Calculated properties

| Compound | Symmetry | Case | Functional | Remark | Result |
|---|---|---|---|---|---|
| Al2Ga2InP5 | Cm, monoclinic | (010) face, thickness t = 3.9 Å | HSE06 | - | surface energy 0.67 J/m2 |
| NO5Sc5 | C2/m, monoclinic | - | HISS | - | density of states within about 0.4 eV of the Fermi level 0.203 states/eV per atom |
| Al3N8Sc5 | P4mm, tetragonal | neutral oxygen in an interstitial position (O_i), periodic cell with 32 atoms | r2SCAN | - | largest shift of a host atom 0.479 Å |
| HfZr2Se2Te4 | Cm | - | rVV10 | - | density of states within about 0.2 eV of the Fermi level 0.244 states/eV per atom; shear modulus (Hill average) 18.79 GPa; Young's modulus (Hill average) 46.42 GPa; Poisson's ratio (Hill average) 0.235 |
| B8NbSr2Ti | Immm, orthorhombic | - | AM05 | - | density of states within about 0.4 eV of the Fermi level 0.308 states/eV per atom |
| Al6Ge5 | R-3c, #167 | Bi-on-Al substitution, Bi doping level: 8.33% | N12-SX | - | theoretical gap between filled and empty levels 0.065 eV |
| manganese tungstate | Cmcm, orthorhombic | neutral native manganese interstitial (Mn_i), periodic cell with 36 atoms | RS-DDH | not the ground state | theoretical gap between filled and empty levels 1.553 eV; net spin moment of the cell 33 μB; largest spin moment on one atom 4.396 μB |
| ScNbP | Pnma | (110) surface, 9.4 Å film | optPBE-vdW | doubtful: it includes the strain energy of another functional's geometry | surface energy 2.00 J/m2 |
| AsFSrZn | - | (100)-oriented film, roughly 8 Å in thickness, outermost As sites occupied by Sb | HSEsol | - | theoretical smallest direct gap 1.219 eV |
| Ga2NP | Cm, monoclinic | (010) face, thickness t = 5.3 Å | HSE06 | - | ionization potential 5.70 eV |
| AuZn | P2_13, cubic | (001) face, thickness t = 7.5 Å | r2SCAN | - | surface energy 0.83 J/m2 |
| MgNb2O8Zr | P2, monoclinic | neutral oxygen-site vacancy (V_O) (site 3 of 4), 48-atom host supercell, chemical potentials taken from the elemental phases | r2SCAN | - | formation energy 6.82 eV |